binding of C₆H₆O₃ to aqueous [TaO(OH)₄(H₂O)]⁻, giving [TaO(C₆H₅O₃)(OH)₃]⁻ with release of 2 H₂O, ligand, in any protonation state: maltolate / PBE0-D3(BJ)/SMD//B3LYP-D4 with 12 explicit outer waters (remark: not checked against measurements, and ωB97M-V/SMD's mean absolute error on binding constants is 2.5 log units) / log Keq at 25 °C: 9.7
the aqueous equilibrium [WO4]²⁻ + C6H5NO2 ⇌ [WO3(C6H4NO2)(OH)]²⁻, ligand, in any protonation state: picolinate / LC-ωPBE-D3(BJ)/SMD//B3LYP-D4 with no outer waters (remark: not checked against measurements, and ωB97M-V/SMD's mean absolute error on binding constants is 9.3 log units) / log Keq at 25 °C: 1.1
the aqueous equilibrium [Hf(OH)4(H2O)2] + C5H2F6O2 ⇌ [Hf(C5HF6O2)(OH)3(H2O)] + 2 H2O, ligand, in any protonation state: hexafluoroacetylacetonate / r2SCAN-D4/SMD//B3LYP-D4 with 12 explicit outer waters (remark: not checked against measurements, and ωB97M-V/SMD's mean absolute error on binding constants is 2.5 log units) / log Keq at 25 °C: 10.5
the aqueous equilibrium [Ge(C6H4O2)(OH)3]⁻ + C6H6O2 ⇌ [Ge(C6H4O2)2(OH)(H2O)]⁻ + H2O, ligand, in any protonation state: catecholate / r2SCAN-D4/SMD//B3LYP-D4 with no outer waters (remark: not checked against measurements, and ωB97M-V/SMD's mean absolute error on binding constants is 9.3 log units) / log Keq at 25 °C: 2.0
conversion of [CrO₂(OH)₂] to [CrO₂(C₂O₄)(H₂O)] in water with uptake of C₂H₂O₄ and release of H₂O, ligand, in any protonation state: oxalate / PBE0-D3(BJ)/SMD//B3LYP-D4 with no outer waters (remark: not checked against measurements, and ωB97M-V/SMD's mean absolute error on binding constants is 9.3 log units) / log Keq at 25 °C: -5.2
aqueous-phase conversion of [TaF(OH)₅]⁻ to [TaOF₂(OH)₂(H₂O)]⁻ by HF with release of H₂O / ωB97M-V/SMD//B3LYP-D4 with 12 explicit outer waters (remark: not checked against measurements, and ωB97M-V/SMD's mean absolute error on binding constants is 2.5 log units) / log Keq at 25 °C: 9.0 / standard molar Gibbs energy of reaction at 25 °C: -51.5 kJ mol⁻¹
binding of C₄H₆O₆ to aqueous [Sb(OH)₆]⁻, giving [Sb(C₄H₄O₆)(OH)₄]⁻ with release of 2 H₂O, ligand, in any protonation state: L-tartrate / r2SCAN-D4/SMD//B3LYP-D4 with no outer waters (remark: not checked against measurements, and ωB97M-V/SMD's mean absolute error on binding constants is 9.3 log units) / log Keq at 25 °C: 9.5